Calculated properties

MACE-MPA-0 (machine-learned potential) gives tetragonal TiNb₃Ru₈ (space group P4̄m2) an enthalpy of formation of -0.06 eV per atom.
PET-OMAD-S+D3(BJ) (machine-learned potential) predicts that hexagonal Be₂YN₂Cl (space group P6̄m2) has an enthalpy of formation of -1.19 eV per atom.
DFT-LDA predicts that rhombohedral In₂SiS (space group R3m) has an enthalpy of formation of -0.11 eV per atom.
SevenNet-0 (machine-learned potential) predicts that HfNbCr2Mo4 (space group P4/mmm) has an enthalpy of formation of 0.01 eV per atom.
r2SCAN meta-GGA gives rhombohedral NbMoAl₁₀ (space group R3̄) (remark: doubtful: it includes the strain energy of another functional's geometry) an enthalpy of formation of -0.28 eV per atom.
GGA-PBE gives tetragonal CaPbTi₂O₆ (space group I4mm) an enthalpy of formation of -2.73 eV per atom.
MACE-MPA-0 (machine-learned potential) predicts that YLuO3 (space group P3m1) (P3m1 order with 33% unlike pairs) has an enthalpy of formation of -3.70 eV per atom.
GGA-PBE gives monoclinic ZrAl₅C₆ (space group C2/m) an enthalpy of formation of 0.30 eV per atom.
r2SCAN meta-GGA gives AlAgCu2 (space group P2/m) (remark: doubtful: it includes the strain energy of another functional's geometry) an enthalpy of formation of -0.02 eV per atom.
GGA-PBE gives trigonal NbTaC (space group P3m1) an enthalpy of formation of -0.60 eV per atom.
r²SCAN+rVV10 gives trigonal In₄Se₃S (space group P3m1) an enthalpy of formation of -0.67 eV per atom.
GGA-PBE predicts that K2GeO3 (space group C2/c) has an enthalpy of formation of -1.59 eV per atom.